Simulation summary

clean (110) surface of tungsten, TiCl4 adsorbed, cell footprint 1.13 nm²; r2SCAN+rVV10; shift in the slab cell's dipole moment caused by adsorption (positive end towards vacuum counted as positive) 0.21 e Å; ΔΦ -0.33 eV; ZPE correction to E$_{ads}$ 0.01 eV; ΔS$_{ads}$ (harmonic, 250 °C, 1 bar) -179 J/(mol K)
an isolated pair of neutral He and Pt atoms, lowest electronic state found, relative to the separate atoms; scalar-relativistic CCSD(T) (remark: not checked against measurements); interaction potential at an internuclear distance of 0.1 Å 9524.1 eV; interaction potential at an internuclear distance of 0.125 Å 6490.7 eV; interaction potential at an internuclear distance of 0.15 Å 4618.9 eV; interaction potential at an internuclear distance of 0.2 Å 2551.9 eV; interaction potential at an internuclear distance of 0.25 Å 1555.8 eV; interaction potential at an internuclear distance of 0.3 Å 1021.0 eV
atomic I adsorbed on Sc/Si-terminated ScSi(010) (axes c < a < b); optB88-vdW//rev-vdW-DF2 (remark: the same calculation in rev-vdW-DF2 missed its lab check; the program warned about an electronic state); adsorption energy (negative values indicate binding) -3.90 eV; energy of formation from HI(g) and H$_{2}$(g) -2.83 eV
amorphous In-Zn oxide (In:Zn = 1:2), O atom (bonded to 2 In and 2 Zn; 3.39 Å from the defect) at interstitial H (charge -1; as H on metal; nearest metals Zn at 1.7 Å, Zn at 1.8 Å, In at 2.1 Å, Zn at 3.1 Å and Zn at 3.7 Å); r2SCAN (remark: such values missed their lab check; a learned potential made the glass; usually not the lowest form at this charge; the sign means little, as η is near 1); ¹⁷O C_Q -3.82 MHz; EFG asymmetry parameter η 0.92